DFT results

In6IBr5 in C2/m was studied in r²SCAN+rVV10, where its In 5s orbital occupancy per atom equals 1.8, its In 5s-band center vs. VBM (occupied states) equals -3.49 eV, its In 5p orbital occupancy per atom equals 1.0, its I 5p orbital occupancy per atom equals 5.2, its I 5p-band center vs. VBM (occupied states) equals -2.92 eV and its Br 4p orbital occupancy per atom equals 5.3.